{"formula": "ordered In0.2Ga0.8Sb", "sg": "R3m", "case": "(11-20) face, 6.7 Å film", "xc": "GGA-PBE", "CBM depth below vacuum [eV]": 4.42}